DFT results

| formula | space group | system | theory | result |
|---|---|---|---|---|
| ScRh3B | #221 | neutral scandium antisite on the rhodium site, 40-atom simulation cell | rSCAN | electronic density of states near the Fermi level (within about 0.4 eV) 0.376 states/eV per atom |
| RuCuAl12 | #38 | zinc atom occupying an aluminum lattice site (next to 9 Al and 2 Ru), sublattice concentration 1/48 | DFT-PBE | electronic density of states near the Fermi level (within about 0.4 eV) 0.400 states/eV per atom |
| La2CuSi3 | #187 | - | DFT-PBEsol | electronic density of states near the Fermi level (within about 0.4 eV) 0.521 states/eV per atom |
| Pd3IrPt2Ge3 | Pm | - | revTPSS | electronic density of states near the Fermi level (within about 0.4 eV) 0.370 states/eV per atom; E_mix (ref. PdPtGe and PdIrGe, both Pm) 13.96 meV atom⁻¹ |